Computed values

## Ge3Si3N8 (Pm), -1.5% uniaxial strain along [100]
GGA-PBEsol results
mean electron effective mass: 0.37 electron masses